formula	space group	system	method	remark	surface formation energy [J/m^2]
orthorhombic Ga₅N₂P₃(100) surface	Imm2	3.6 Å slab	LDA	doubtful: it includes the strain energy of another functional's geometry	0.75
trigonal Ca₂SF₂(101̄1) surface	P3̄m1	9.0 Å slab	SG4	doubtful: it includes the strain energy of another functional's geometry	1.18
orthorhombic Zr₂Zn₃(001) surface	Cmcm	4.2 Å slab	HSE06	doubtful: it includes the strain energy of another functional's geometry	1.49
trigonal Fe₃Co₂Ni(112̄0) surface	P3m1	7.3 Å slab	PBEsol	not the ground state	2.79